First-principles data

Q: What does MACE-MPA-0 (machine-learned potential) give for magnesium metasilicate(0 0 1) surface [C2/m] (16.7 Å thick film)?
A: The specific surface energy is 1.38 J m-2.

Task: estimate the PET-OMAD-S (machine-learned potential) result for the (110) surface of AgCdSb [F-43m] (6.9 Å film).
Answer: specific surface energy 0.61 J m-2

Q: What does GGA-PBEsol give for a neutral Si monovacancy in beta-silicon nitride (supercell of 28 atoms, under nitrogen-rich conditions)?
A: The defect formation enthalpy ΔHf is 8.97 eV.

Q: What does r2SCAN+D4 give for substitutional N on the O site (site 3 of 3) in silicon dioxide [Ima2] (doped with 4.17% nitrogen)?
A: The net μ_spin per cell is 1 μB and the maximum site-projected spin moment is 0.575 μB.

Q: What does MACE-MPA-0 (machine-learned potential) give for the (110) surface of Fe5CoNi4 [P2/m] (8.5 Å film)?
A: The specific surface energy is 2.57 J m-2.

Q: What does GGA-PBE give for the (11-20) surface of CdZn3S4 [P3m1] (7.8 Å film)?
A: The electron affinity is 3.91 eV.

Task: estimate the PET-OMat-S (machine-learned potential) result for the calcium indium silicide CaIn2Si2 [P4mm].
Answer: formation enthalpy 0.06 eV atom⁻¹

Task: estimate the GGA-PBE result for ZnIn2 [I4/mcm].
Answer: density of states within about 0.4 eV of the Fermi energy 0.392 states/eV per atom

Task: estimate the r2SCAN+rVV10 result for Ti3Al8 [C2/m].
Answer: density of states within about 0.4 eV of the Fermi energy 0.488 states/eV per atom

Q: What does GGA-PBE give for the (11-20) surface of 2H-LiNbS2 [P63/mmc] (6.7 Å film)?
A: The E_vac − E_VBM is 4.05 eV.

Task: estimate the PBE+D3(BJ) result for a two-dimensional (2D) nanosheet of BiSbTe3 [P2/m] (layer count 2).
Answer: hole conductivity effective mass (directional harmonic mean) 0.227 mₑ

Q: What does LAK give for the (11-20) face of magnesium cadmium sulfide MgCdS2 [P3m1] (8.2 Å thick film)?
A: The electron affinity is 3.59 eV.